TM run on orthorhombic perovskite zinc metagermanate, Pb substitutional on Ge, 1 in every 8 substituted (remark: doubtful: it includes the strain energy of another functional's geometry) finished: substitution energy = 3.44 eV
HSE run on orthorhombic Na2PSe3 [Cmce], Si substitutional on P, 1 in every 4 substituted (remark: doubtful: it includes the strain energy of another functional's geometry) finished: substitution energy = 0.61 eV
SevenNet-0 (machine-learned potential) run on HgZn2O3 [Fdd2], Cd substituting for Zn (site 1 of 3), 1 in 8 finished: substitution energy = 0.75 eV
GGA-PBEsol run on Hf6In5Sb [Cmmm], Tl substituting for In (site 2 of 3), 1 in 15 finished: substitution energy = 0.49 eV
r2SCAN+SOC run on rhombohedral Hf2Zr2WC5 [R3m], Mo substitutional on Hf (site 2 of 2), 1 in every 6 substituted (remark: doubtful: it includes the strain energy of another functional's geometry) finished: substitution energy = 2.26 eV
SevenNet-l3i5 (machine-learned potential) run on tetragonal Sr2CoAuN [P4/mmm], Ga substitutional on Au, 1 in every 6 substituted finished: substitution energy = 0.65 eV
GGA-PBEsol run on TiAl3-type Pd3In [I4/mmm], Au substituting for Pd (site 1 of 2), 1 in 24 finished: substitution energy = 0.04 eV
TM run on cubic boron monoarsenide, Hg substitutional on B, 1 in every 16 substituted (remark: doubtful: it includes the strain energy of another functional's geometry) finished: substitution energy = 3.41 eV
MACE-MPA-0 (machine-learned potential) run on trigonal NbGe2 (niobium digermanide) [P3212], Zn substitutional on Ge, 1 in every 18 substituted finished: substitution energy = 0.53 eV
optPBE-vdW run on tetragonal CaAl2S4 (calcium thioaluminate) [I422], Ba substitutional on Ca, 1 in every 4 substituted finished: substitution energy = -0.61 eV
vdW-DF2 run on trigonal Sc2C (discandium carbide) [P-3m1], Fe substitutional on Sc, 1 in every 18 substituted (remark: doubtful: it includes the strain energy of another functional's geometry) finished: substitution energy = 1.46 eV
r2SCAN+SOC run on Al8P5Sb3 [Amm2], Si substituting for P (site 1 of 4), 1 in 20 (remark: doubtful: it includes the strain energy of another functional's geometry) finished: substitution energy = 2.07 eV
r2SCAN+D3(BJ) run on triclinic Bi2Sb4STe8 [P1], As substitutional on Bi (next to 2 S and 4 Te), 1 in every 4 substituted finished: substitution energy = 0.79 eV
r2SCAN+rVV10 run on hexagonal gallium(II) telluride, Co substitutional on Te, 1 in every 16 substituted (remark: doubtful: it includes the strain energy of another functional's geometry) finished: substitution energy = 3.78 eV
GGA-PBEsol run on InGa4AlSb6 [Pm], Ge substituting for Al, 1 in 4 (remark: doubtful) finished: substitution energy = 0.74 eV
DFT-LDA run on triclinic SbAuF6 [P-1], Cl substitutional on F (site 2 of 3), 1 in every 24 substituted (remark: doubtful: it includes the strain energy of another functional's geometry) finished: substitution energy = 1.22 eV
GGA-PBEsol run on triclinic K2AuMnBr6 [P-1], Cs substitutional on K, 1 in every 6 substituted finished: substitution energy = -0.25 eV
PET-OMAD-S (machine-learned potential) run on cubic PtAg3 [Pm-3m], Re substitutional on Ag, 1 in every 24 substituted finished: substitution energy = 1.85 eV
optB88-vdW run on tetragonal Ti2MnIr2NiAl2 [P-4m2], Au substitutional on Ir (site 1 of 2), 1 in every 8 substituted (remark: doubtful: it includes the strain energy of another functional's geometry) finished: substitution energy = 1.75 eV
rVV10 run on rhombohedral GeBi2Te4 [R-3m], Ag substitutional on Ge, 1 in every 4 substituted finished: substitution energy = 0.45 eV
GGA-PBEsol run on monoclinic Ir2AuZn3 [C2/m], In substitutional on Zn (8-fold site), 1 in every 12 substituted finished: substitution energy = 0.70 eV
PET-MAD-S 1.6 (machine-learned potential) run on rhombohedral Sc3NbO [R-3m], Sn substitutional on Nb, 1 in every 7 substituted finished: substitution energy = -3.18 eV
HSE run on monoclinic Sr5Ca2 [C2/m], La substitutional on Ca, 1 in every 8 substituted finished: substitution energy = 0.54 eV
optB88-vdW run on L12 VRh3, Au substitutional on Rh, 1 in every 24 substituted (remark: doubtful: it includes the strain energy of another functional's geometry) finished: substitution energy = 0.82 eV